First-principles data

amorphous form of InGaZnO$_4$, O atom (bonded to 1 In, 1 Ga and 2 Zn; 2.56 Å from the defect) at an O vacancy holding one H (charge -1; as H on metal; the missing O was bonded to 3 In and 1 Ga; nearest metals Ga at 2.0 Å, Ga at 2.2 Å, In at 2.3 Å, In at 2.3 Å and In at 2.9 Å) | r²SCAN (remark: not checked against measurements; a learned potential made the glass; metals trap two of the electrons, and in HSE06 such forms are almost never as stable as charge +1; includes a lasting rearrangement of the glass; without the cell's charged background, about 0.2 eV higher per unit of positive charge; with the core hole its sign may differ) | initial-state contribution to the O 1s binding energy shift from the average over O atoms in the defect-free film 0.01 eV | initial-state O 1s core-level binding energy shift relative to the same atom in the defect-free structure 0.22 eV